Computed values

| formula | symmetry | theory | Cu-site bond length averaged over the 5 nearest neighbours [Å] |
|---|---|---|---|
| Cu2O11V4 | C2/m, #12 | PBE | 2.169 |